- InAlP2 (P-4m2) with Be on 3.12% of the In sites (3.4×10²⁰ cm⁻³), ordered alloy, periodic array of neutral dopants, at the undoped r2SCAN lattice, no spin-orbit coupling: r²SCAN (remark: the same calculation in HSE06 missed its lab check) m*_opt along c (rigid-band model of the undoped host at the same hole density) 0.715 mₑ, optical mass m*_opt normal to c (undoped host, rigid bands, same hole concentration) 0.541 mₑ
- ZnO (P63mc) with V on 6.25% of the Zn sites (2.6×10²¹ cm⁻³), periodic array of neutral dopants, at the undoped r2SCAN lattice, no spin-orbit coupling: TASK on r²SCAN geometries (remark: the same calculation in HSE06 missed its lab check; dopant states pin the Fermi level, so the carrier count is an estimate) Drude effective mass in the c direction of the dopant-free host with the same number of electrons in rigid bands 0.505 mₑ, Drude effective mass transverse to the c axis of the dopant-free host with the same number of electrons in rigid bands 0.526 mₑ
- GaAlAs₂:Si (P-4m2, [Si] = 6.8×10²⁰ cm⁻³, 6.25% of Ga sites), ordered alloy, periodic array of neutral dopants, at the undoped r2SCAN lattice, no spin-orbit coupling: TASK on r²SCAN geometries (remark: the same calculation in HSE06 missed its lab check) Drude effective mass in the c direction of the dopant-free host with the same number of electrons in rigid bands 0.379 mₑ, Drude effective mass transverse to the c axis of the dopant-free host with the same number of electrons in rigid bands 0.320 mₑ
- wurtzite CdS (P63mc) with Cl on 1.39% of the S sites (2.8×10²⁰ cm⁻³), periodic array of neutral dopants, at the undoped r2SCAN+rVV10 lattice, no spin-orbit coupling: TASK on r²SCAN geometries (remark: the same calculation in HSE06 missed its lab check) Drude effective mass in the c direction of the dopant-free host with the same number of electrons in rigid bands 0.306 mₑ, Drude effective mass transverse to the c axis of the dopant-free host with the same number of electrons in rigid bands 0.346 mₑ
- chlorine-doped anatase TiO₂ (I41/amd), 3.12% O-site substitution, 1.8×10²¹ cm⁻³, periodic array of neutral dopants, at the undoped r2SCAN lattice, site symmetry m, no spin-orbit coupling: LAK on r²SCAN geometries (remark: the same calculation in HSE06 missed its lab check) Drude effective mass in the c direction of the dopant-free host with the same number of electrons in rigid bands 13.5 mₑ, Drude effective mass transverse to the c axis of the dopant-free host with the same number of electrons in rigid bands 0.782 mₑ
- InN (space group P63mc) doped with 2.0×10²¹ cm⁻³ S (6.25% of the N sublattice), periodic array of neutral dopants, at the undoped r2SCAN lattice, no spin-orbit coupling: TASK on r²SCAN geometries (remark: the same calculation in HSE06 missed its lab check) Drude effective mass in the c direction of the dopant-free host with the same number of electrons in rigid bands 0.498 mₑ, Drude effective mass transverse to the c axis of the dopant-free host with the same number of electrons in rigid bands 0.539 mₑ
- wurtzite CdSe (P63mc) with an I-for-Se substitution level of 2.78%, 4.9×10²⁰ per cm³, periodic array of neutral dopants, at the undoped r2SCAN+rVV10 lattice, no spin-orbit coupling: HSE06 on r²SCAN geometries (remark: this method missed its lab check) Drude effective mass in the c direction of the dopant-free host with the same number of electrons in rigid bands 0.294 mₑ, Drude effective mass transverse to the c axis of the dopant-free host with the same number of electrons in rigid bands 0.326 mₑ
- P-4m2 InAlP₂ doped with 1.4×10²¹ cm⁻³ Si (12.5% of the In sites), ordered alloy, periodic array of neutral dopants, at the undoped r2SCAN lattice, no spin-orbit coupling: HSE06 on r²SCAN geometries (remark: this method missed its lab check) Drude effective mass in the c direction of the dopant-free host with the same number of electrons in rigid bands 0.365 mₑ, Drude effective mass transverse to the c axis of the dopant-free host with the same number of electrons in rigid bands 0.487 mₑ
- GaAlAs₂:Zn (P-4m2, [Zn] = 3.4×10²⁰ cm⁻³, 3.12% of Ga sites), ordered alloy, periodic array of neutral dopants, at the undoped r2SCAN lattice, no spin-orbit coupling: LAK on r²SCAN geometries (remark: the same calculation in HSE06 missed its lab check) m*_opt along c (rigid-band model of the undoped host at the same hole density) 0.482 mₑ, optical mass m*_opt normal to c (undoped host, rigid bands, same hole concentration) 0.484 mₑ
- Si₃Ge:Ga (P-4m2, [Ga] = 1.9×10²⁰ cm⁻³, 1.56% of Ge sites), ordered alloy, periodic array of neutral dopants, at the undoped r2SCAN lattice, no spin-orbit coupling: r²SCAN (remark: the same calculation in HSE06 missed its lab check) m*_opt along c (rigid-band model of the undoped host at the same hole density) 0.312 mₑ, optical mass m*_opt normal to c (undoped host, rigid bands, same hole concentration) 0.317 mₑ